- Zn-doped InSb (F-43m, 9.0×10²⁰ cm⁻³, 6.25% of In sites substituted), ordered neutral dopants, lattice constants fixed at pristine r2SCAN+rVV10 values: r²SCAN (remark: not checked against measurements) average linear lattice strain if the cell were allowed to relax -0.510 %, ratio of linear lattice strain to dopant concentration, ε/N -5.66 Å³, calculated band gap change due to dopant-induced lattice strain alone 0.093 eV
- bare Ru(0001), one impact of a neutral 5 eV H atom, incident along the normal, on a line that passes 0.77 Å from Ru at the top and 1.30 Å from Ru 2.0 Å below the top, slab at 0 K, depths below the host's highest atom, negative above it: r2SCAN molecular dynamics (remark: one trajectory, not a mean; leaves out the loss to the electrons, which may be larger) projectile depth at 0.3 fs -2.71 Å, projectile depth at 2.1 fs -2.08 Å, projectile depth at 3.8 fs -1.44 Å, projectile depth at 6 fs -0.75 Å, projectile depth at 8.1 fs -0.60 Å, projectile depth at 9.8 fs -0.61 Å
- CuInP2S6-type monolayer of CuInP2Se6, under +1% biaxial strain, homogeneous polarization switching with fixed lattice constants: HSE06 on r2SCAN+rVV10 geometries (remark: not checked against measurements; not at this method's own saddle) ferroelectric switching barrier 137.44 meV per 10-atom cell
- monoclinic HfO2 (space group P21/c), Ba on Hf's site next to Ta on Hf's site, charge -2, spin 1/2, about C1 symmetry, nucleus: Ta with 7 O at 1.94 to 2.35 Å, part of the defect and with the most spin: PBEsol on HSE06 geometries (remark: transition-metal guests' couplings missed their lab check; the orbital term is left out, and may be large; the isotropic part lacks core polarization) dipolar hyperfine coupling constant of ¹⁸¹Ta (T in A∥ = a_iso + 2T) -60.9 MHz